Simulation summary

crystal & space group & theory & volume [Å³ per atom] \\
\hline
Mg$_{4}$ZrN$_{3}$ & R$\bar{3}$m, No. 166 & r²SCAN & 14 \\